Simulation summary

compound, space group, method, compression modulus [GPa], measured
defect chalcopyrite CdIn2Te4, I-4, r2SCAN+rVV10, 29, -
NiAs-type TiAs, P63/mmc, r2SCAN+rVV10, 128, -
BaCuSi, P213, r²SCAN, 55, -
Nd4Ti26N39, C2/m, r²SCAN, 172, -
Mg11Ga18S36, P1, r²SCAN, 35, -
Sc2AgGa, Fm-3m, r²SCAN, 89, -
TeO2 (tellurium(IV) oxide), P2_1/c, r2SCAN+rVV10, 40, "TeO2 (tetragonal, P41212): bulk modulus 44.4 GPa"
NaSr3Pb3Cl13, R3, r²SCAN, 32, -